{"compound": "isolated GaN(101̄0) slab of 6 cation planes built from the P6_3mc wurtzite phase", "system": "2×1 cell, with 1 H2O taken up on each face per 33 Å² cell", "method": "r2SCAN+rVV10", "remark": "not checked against measurements; sensitive to the arrangement of H; the k-mesh can miss a band edge", "EA (bulk band edge, mean of both faces) [eV]": 2.24}
{"compound": "the reaction AlH(CH3)2* → AlH(CH3)* + CH3* on Al-terminated Al3Ti(110)", "method": "RPBE//rev-vdW-DF2", "remark": "no saddle was found on the path", "E_max(proposed path) − E(adsorbed reactant) [eV]": 0.00, "energy of the highest point on the proposed path relative to the gas-phase reactant [eV]": -0.81}
{"compound": "initially bare cubic TaN(100), after replacing 7.8 N per nm² by O", "system": "0.77 nm² cell", "method": "r2SCAN+rVV10", "remark": "a rebuilt layer, which a real surface needn't reach; the starting surface has a lower form", "mean Bader charge of added O bonded to 2 Ta [e]": -1.16, "mean length of the O-Ta bonds formed by added O with Ta coordination number 2 [Å]": 1.928}
{"compound": "the gas-phase dissociation Bi(SiH3)3 → Bi(SiH3)2 + SiH3", "method": "PBE0-D3(BJ)//ωB97X-D3(BJ)", "remark": "not checked against measurements", "BDE at 0 K [eV]": 2.29}
{"compound": "Mo in place of one Ru atom in the top plane of the Ru(10-11) surface", "method": "rev-vdW-DF2", "remark": "this method missed its lab check on pure metals", "E_sub (Mo replacing Ru, solid Mo and Ru as references) [eV]": -0.18, "E_segr from a like site at 4.4 Å depth to this site (negative if exothermic) [eV]": 0.10}
{"compound": "4H-SiC", "system": "O interstitial adjacent to an O interstitial, 4H polytype, charge +1, spin 1/2, about Cs symmetry, nucleus: C with 4 Si at 1.86 to 1.93 Å, 2.93 Å from the atom with the most spin", "method": "DD-PBE0 on HSE06 geometries", "remark": "this charge is never the stable one", "isotropic HFCC for ¹³C [MHz]": 12.9, "anisotropic ¹³C HFC A_aniso (A∥ = A_iso + 2A_aniso) [MHz]": 2.52, "local spin population from Voronoi analysis [electrons]": 0.023}
{"compound": "gaseous MoH2F3", "system": "name: trifluorodihydridomolybdenum", "method": "PBE0-D3(BJ)//ωB97X-D3(BJ)", "remark": "not checked against measurements", "ionization energy without geometry relaxation [eV]": 9.75, "adiabatic ionization energy (rearranged cation) [eV]": 8.76, "VEA [eV]": 0.89, "EA_adiab [eV]": 2.09, "negative-ion vertical detachment energy [eV]": 3.45}
{"compound": "gas-phase dissociative electron attachment e⁻ + 1-C4H8 → allyl⁻ + CH3", "system": "parent molecule: 1-butene, allyl: allyl radical", "method": "ωB97M-V//ωB97X-D3(BJ)", "remark": "not checked against measurements", "0 K thermochemical limit for the reaction [eV]": 2.69}